First-principles data

LDA (VWN) run on MoSTe, two-dimensional crystal finished: hole mass (harmonic mean over directions) = 6.528 m_e
DFT-PBE run on TiHf2GeO8 [P1, no. 1] finished: density = 7.699 g/cm³, mean distance to the nearest neighbour = 1.906 Å, lattice constant a = 4.935 Å, lattice constant b = 4.982 Å, lattice constant c = 5.351 Å, mean distance from Ti to its 5 nearest neighbours = 1.942 Å